First-principles data

formula & system & method & remark & result \\
\hline
vacuum-separated Hf$_{0.5}$Zr$_{0.5}$O$_{2}$ (001) slab containing 6 cation planes and constructed from the tetragonal structure (space group P42/nmc) & (hkl) in the 3.6 × 3.6 × 5.2 Å cell setting, Hf/Zr ordered in alternate planes, in-plane ε$_{xx}$ = ε$_{yy}$ = -3%, no adsorbates & r2SCAN+rVV10 & not checked against measurements; the k-mesh can miss a band edge & electron affinity (from the bulk band edge, mean of both faces) 3.23 eV \\
isolated slab of 5 cation layers cleaved from bulk rutile SnO$_{2}$ (P42/mnm) along the (001) plane & zero adsorbate coverage & one-shot HSE06 on r2SCAN+rVV10 orbitals and geometries & not checked against measurements; a one-shot gap may be too wide; the k-mesh can miss a band edge & electron affinity (mean of both faces) 5.35 eV; theoretical band gap (counting any surface states) 2.23 eV \\
vacuum-separated ZrO$_{2}$ (101) slab containing 5 cation planes and constructed from the tetragonal structure (space group P42/nmc) & indices referred to a 3.6 × 3.6 × 5.2 Å cell, 1 O adsorbed as peroxide per 45 Å² surface cell on each side & r2SCAN+rVV10 & not checked against measurements; the k-mesh can miss a band edge & electron affinity (from the bulk band edge, mean of both faces) 3.61 eV \\
a free-standing (011) film of 8 cation layers cut from monoclinic (P21/c) HfO2 & with 1 NH3 taken up on each face per 37 Å² cell & one-shot HSE06 on r2SCAN+rVV10 orbitals and geometries & not checked against measurements; sensitive to the arrangement of H; the k-mesh can miss a band edge & electron affinity (from the bulk band edge, mean of both faces) 1.15 eV \\
free-standing wurtzite (P6_3mc) GaN(0001) slab with 3 cation layers & (2×2) surface cell of 35 Å², F⁻ added to the positive face and H⁺ to the negative face, 3 of each & r2SCAN+rVV10 & not checked against measurements; sensitive to the arrangement of H; the k-mesh can miss a band edge & electron affinity (from the bulk band edge, polarization's positive face) 5.20 eV; electron affinity (from the bulk band edge, polarization's negative face) 2.08 eV \\
freestanding (01$\bar{1}$2)-oriented α-Al$_{2}$O$_{3}$ (corundum structure, R$\bar{3}$c) film 8 cation layers thick & indexed with a = 4.8 Å, b = 4.8 Å, c = 13.0 Å, coverage of 1 HCl per 24 Å² on each surface & r2SCAN+rVV10 & not checked against measurements; sensitive to the arrangement of H; the k-mesh can miss a band edge & electron affinity (from the bulk band edge, mean of both faces) 1.92 eV \\
freestanding (100)-oriented cubic fluorite CeO$_{2}$ (Fm-3m) film 6 cation layers thick & double-sided H$_{2}$O adsorption, 2 per side per 29 Å² cell & one-shot HSE06 on r2SCAN+rVV10 orbitals and geometries & not checked against measurements; sensitive to the arrangement of H; one-shot gaps come out too wide in this compound; the k-mesh can miss a band edge & electron affinity (from the bulk band edge, mean of both faces) 2.40 eV \\
free-standing (11-20) film of 5 cation layers cut from hexagonal (P-3m1) La2O3 & indices in the a, b, c = 3.9, 3.9, 6.1 Å setting, adsorbate-free & HSE06 on r2SCAN+rVV10 geometries & not checked against measurements; the k-mesh can miss a band edge & electron affinity (from the bulk band edge, mean of both faces) -0.39 eV \\
isolated slab of 6 cation layers cleaved from bulk rutile TiO$_{2}$ (P42/mnm) along the (100) plane & bare slab subjected to a biaxial strain of +2% & one-shot HSE06 on r2SCAN+rVV10 orbitals and geometries & not checked against measurements; one-shot gaps come out too wide in this compound; the k-mesh can miss a band edge & electron affinity (mean of both faces) 4.32 eV; theoretical band gap (counting any surface states) 4.19 eV \\
a free-standing (110) film of 10 cation layers cut from rock salt (Fm-3m) MgO & 2×2 cell, with 2 × (O replaced by 2 F) on each face per 50 Å² cell & r2SCAN+rVV10 & not checked against measurements; the k-mesh can miss a band edge & electron affinity (from the bulk band edge, mean of both faces) 1.92 eV \\